{"formula": "a rearranged form of bare monoclinic HfO2(001), after replacing 11.4 O per nm² by 2 F each", "case": "1.05 nm² cell", "xc": "r2SCAN+rVV10", "remark": "a rebuilt layer, which a real surface needn't reach; from a provisional projection", "average F–Hf ICOHP of added F bonded to 2 Hf [eV]": -4.15, "ICOBI bond index of the F–Hf bonds, averaged over added F with Hf coordination number 2": 0.41}